DFT results

| Crystal | Space group | System | Functional | Result |
|---|---|---|---|---|
| NaFe4Pt2 | P42/mnm | (110) surface | r2SCAN meta-GGA | specific surface energy 1.25 J m⁻² |
| La2ScZrN4 | Imma | - | r2SCAN meta-GGA | shear modulus of elasticity 105 GPa; Young's modulus (Y) 262 GPa |